First-principles data

Compound  Symmetry  Case  Method  Remark  Valence band maximum below the vacuum level [eV]
Ga2O2NCl5  P-1  (010) surface  r2SCAN+rVV10  -  7.9
Al2GeTe (110)  I-42d, No. 122  -  r2SCAN+rVV10  -  5.0
O8Sr3Ta2 (101)  I41/a, No. 88  -  r²SCAN  -  6.0
CrFeH2O4 (11-20)  R3m, No. 160  -  r2SCAN+rVV10  -  5.3
La2O6SnZn (112)  P21/c, No. 14  -  r²SCAN  -  6.0
scheelite-type rubidium pertechnetate (001)  -  -  r²SCAN  -  7.8
As6Cd5Si2 (001)  P212121, No. 19  -  r2SCAN+rVV10  -  4.6
BeS2Zn (114)  P-4m2, No. 115  -  r²SCAN  -  6.5
perovskite GdO3Ti (100)  -  -  r²SCAN  -  3.1
AlO6ScTe (10-12)  P-31c, No. 163  -  r²SCAN  -  7.1
magnesium acetylide (MgC2)  P42/mnm, No. 136  (001) facet  r²SCAN  -  6.4
STe2Zn3 (20-1)  P21, No. 4  -  r²SCAN  -  5.7
NdO(OH)  P21  (100) surface  r2SCAN+rVV10  4f levels left out  5.0
WMoTe2S2  Pmma  (100) surface  r2SCAN+rVV10  -  5.1
lutetium oxyhydride (LuHO)  F-43m, No. 216  (110) facet  r²SCAN  -  5.1
Pb3Bi2Te6  Fddd  (103) surface  r2SCAN+rVV10  -  4.9
InK5S4 (111)  Pbca, No. 61  -  r2SCAN+rVV10  -  2.9
Ba2Ni3O9Sr (01-12)  R-3c, No. 167  spin polarization neglected  r2SCAN+U+rVV10  -  4.4
Al3BiIn2Sb4 (11-20)  R3m, No. 160  -  r2SCAN+rVV10  -  4.8
B2O12Pd3Zn6 (110)  Cmmm, No. 65  -  r²SCAN  -  5.6
bismuth orthoborate (BiBO3)  R-3c, No. 167  (10-14) facet  r2SCAN+rVV10  -  5.8
Mg4O5V (001)  I4/m, No. 87  -  r2SCAN+U  -  2.4
Co2SnTeZr2 (112)  P-4m2, No. 115  spin polarization neglected  r2SCAN+rVV10  -  4.0
Ag7CuMg8Sb8 (20-1)  C2, No. 5  -  r2SCAN+rVV10  -  4.3